Computed values

| formula | space group | functional | remark | formation energy [eV per atom] |
|---|---|---|---|---|
| In4NPBi2 | #156 | AM05 | doubtful: it includes the strain energy of another functional's geometry | 0.2 |